A two-dimensional structure of tetragonal CuSnO2 (P4mm) (3L) was studied in DFT (LDA) (remark: doubtful), where its cleaving energy equals 0.50 J m-2.